{"formula": "InBiO4", "sg": "Cmmm, No. 65", "case": "(100) face, 10.2-Å-thick slab", "xc": "r²SCAN+D3(BJ)-ATM", "γ_surf [J m⁻²]": 1.72}
{"formula": "Mg2La3Ga9", "sg": "C2/m, No. 12", "case": "neutral V_{La} defect (next to 14 Ga and 2 Mg), 28-atom host supercell", "xc": "r2SCAN meta-GGA", "density of states within about 0.4 eV of the Fermi energy [states/eV per atom]": 0.365}